First-principles data

- bare amorphous InGaZnO4, band of the antisymmetric Al-C stretch of CH3 bonded to Al (mixed with the skeletal bend at Al bonded to two C and two O; one mode per cell) at the reacting site before the step AlMe2* → AlMe* + Me* (earlier: AlMe3 monomer dissociates at its bond to Me), 1.2 nm² cell: r2SCAN+rVV10 (remark: such values missed their lab check in r2SCAN+rVV10; one small patch, and a learned potential made the glass) harmonic frequency 674 cm-1
- As vacancy with added NH near the interface of Al2O3 on cation-terminated In0.5Ga0.5As(001), In0.5Ga0.5As side, 2.0 Å from interface 1, i.e. the upper (001) face of In0.5Ga0.5As with cation termination meeting Al2O3: DFT-HSE06 (remark: one site in one model) total spin moment in charge state 0 1 μ_B, largest atomic Hirshfeld spin population, on In, charge state 0 0.32 μ_B
- C (space group #227), substitutional S next to substitutional N, charge +2, spin 1/2, about C3v symmetry, nucleus: C with 4 C at 1.52 to 1.55 Å, 4.26 Å from the atom with the most spin, mean of 3 alike: r2SCAN on HSE06 geometries Voronoi spin population of the atom 0.019 electrons
- F-terminated Si(111) with one F per top-layer Si atom, etch step (*Si)3Si• + PF5(g) → (*Si)3SiF + PF4(g) (the dangling bond taking F from PF5), surface area of 1.15 nm² per cell: r2SCAN+rVV10 length of the newly formed Si-F bond in the product 1.60 Å
- WSi2 (space group #139), F interstitial, additional low-energy F_i geometry, neighbours Si ×1 and W ×2, nearest pristine-lattice Si site at 1.04 Å: DFT-r2SCAN F Bader charge -0.97 e, Bader atomic volume of fluorine 7.8 Å3
- reaction Al(N(CH3)2)2(EtCp)* → Al(N(CH3)2)(EtCp)* + N(CH3)2* on Al-terminated NiAl(100): optB88-vdW//rev-vdW-DF2 (remark: this method puts whole depositions too far uphill; an adsorbate's ring lies on the surface, and has nearly left its metal) ΔrE for separately adsorbed species -0.15 eV
- amorphous In-Zn mixed oxide with a molar In-to-Zn ratio of 2:1, O atom (bonded to 3 In and 1 Zn; 3.92 Å from the defect) at interstitial H (charge -1; as H on metal; nearest metals In at 1.8 Å, In at 1.9 Å, Zn at 2.6 Å, In at 3.2 Å and Zn at 3.5 Å): LAK on r2SCAN geometries (remark: such values missed their lab check; a learned potential made the glass; usually not the lowest form at this charge) nuclear quadrupole coupling constant C_Q of ¹⁷O -2.40 MHz
- hexagonal La2O3 (space group P-3m1), N on O's site next to Sr on La's site, charge +3, spin 1/2, on the O site with 4 La at a mean 2.39 Å, about C1 symmetry, nucleus: Sr with 7 O at 2.42 to 2.86 Å and 1 N at 2.66 Å, part of the defect, 2.66 Å from the atom with the most spin: DFT-HSE06 Voronoi spin population of the atom 0.000 electrons, atomic s spin population ρs (PAW sphere) 0.003 electrons, d-projected spin magnetization within the atom's PAW sphere -0.004 electrons, f-electron spin density integrated over the atomic PAW sphere 0.001 electrons
- Ru2Al3 (space group I4/mmm), Na migration by the vacancy mechanism, on Ru's site, paired with a vacancy of Ru: optB86b-vdW on r2SCAN geometries (remark: not checked against measurements) vacancy–solute binding energy, positive for attraction 0.75 eV
- Sr/Ti co-doped rocksalt AlN with 4.17% Sr and 4.17% Ti on the cation sites, no applied stress, one SQS realization with cell contents Al44Sr2Ti2N48: DFT-PBEsol (remark: the same calculation in r2SCAN+rVV10 missed its lab check) relative energy with respect to the wurtzite phase 259.0 meV per formula unit
- RhF6* → RhF5* + F* on Rh(111) with 9.9 × 10¹⁴ F atoms/cm² present beforehand, in-plane cell area 1.01 nm²: harmonic transition-state theory on optB88-vdW//rev-vdW-DF2 (remark: the same calculation in rev-vdW-DF2 missed its lab check on clean surfaces' barriers; may be too fast, as any rise to the separated fragments isn't counted) log10 of the forward rate constant in s⁻¹ at 200 °C -0.8, log10 of the forward rate constant in s⁻¹ at 300 °C 1.6, log10 of the forward rate constant in s⁻¹ at 400 °C 3.3
- a free-standing (011) film of 8 cation layers cut from non-polar orthorhombic (Pbcn) HfO2, indexed on a 4.9 × 5.7 × 5.2 Å cell, with 3 H2O taken up on each face per 38 Å² cell: r2SCAN+rVV10 (remark: not checked against measurements) ECN of cation layer 1 from each surface, averaged over the two sides 5.7, ECN of cation layer 2 from each surface, averaged over the two sides 5.8, ECN of cation layer 3 from each surface, averaged over the two sides 5.8, ECN of cation layer 4 from each surface, averaged over the two sides 5.9